Mo3VTe8 (space group Pmm2, no. 25) | rVV10 | electronic density of states near the Fermi level (within about 0.4 eV): 0.396 states/eV per atom | spin polarization near the Fermi level: -11.90 % | maximum local spin moment: 0.697 μB
(100) PtZn3 surface (space group Pmmn, no. 59), t_film = 8.7 Å | r2SCAN meta-GGA | surface energy per unit area: 1.10 J/m²